First-principles data

1. orthorhombic KMnCl₃ (#62): r²SCAN+U largest spin magnetic moment in an atom-centered sphere 4.49 Bohr magnetons, avg. spin splitting (VBM − 1 eV to VBM) 0.009 eV, average spin splitting in the lowest 1 eV of unoccupied states 0.007 eV, E(best non-AM order) − E(best AM order) 4.5 meV per magnetic atom [experimental value: ordered moment 3.78 μB (β, for Mn, spiral magnetic structure)]
2. EuTa2O6 (P4/mmm): r²SCAN largest spin magnetic moment in an atom-centered sphere 6.66 Bohr magnetons
3. orthorhombic SrV₁₀O₁₅ (#64): r²SCAN+U largest spin magnetic moment in an atom-centered sphere 1.73 Bohr magnetons, E(best non-AM order) − E(best AM order) 0.0 meV per magnetic atom
4. Cd2Ga3CrO8 (R-3m): r²SCAN+U largest spin magnetic moment in an atom-centered sphere 2.49 Bohr magnetons
5. Na3Cu(AsO4)(CO3) (P21/m): r²SCAN+U largest spin magnetic moment in an atom-centered sphere 0.73 Bohr magnetons
6. CaUSbO2 (I4mm): r²SCAN largest spin magnetic moment in an atom-centered sphere 1.45 Bohr magnetons
7. tetragonal Ti₁₀CoAs₅ (#97): r²SCAN largest spin magnetic moment in an atom-centered sphere 1.19 Bohr magnetons
8. tetragonal ScMg₄Ag (#123): r²SCAN largest spin magnetic moment in an atom-centered sphere 0.39 Bohr magnetons